Calculated properties

Crystal, Case, Functional, Remark, Result
tetragonal P42/nmc Hf0.5Zr0.5O2 co-doped with Sc on 3.12% of cation sites and F on 1.56% of anion sites, "fully relaxed, single Zr16Hf15ScO63F SQS", DFT-LDA, not checked against measurements, shortest axis of the pseudocubic unit cell 5.018 angstrom; intermediate pseudo-cubic cell parameter 5.018 angstrom; long-axis lattice parameter of the pseudocubic cell 5.106 angstrom
T-phase (P4mm) PbTiO3 (001) layer between two grounded Ir (001) contacts, "TiO2-terminated bottom, PbO-terminated top, 16 cation monolayers, fcc Ir electrodes strained to match the film, abrupt single-domain supercell, polarization pointing toward the top electrode, plane 1 at the interface the polarization points away from", r2SCAN+rVV10, not checked against measurements, mean cation Bader charge q_Bader in cation plane 13 2.28 e; mean cation Bader charge q_Bader in cation plane 14 1.42 e; mean cation Bader charge q_Bader in cation plane 15 2.28 e; mean cation Bader charge q_Bader in cation plane 16 1.09 e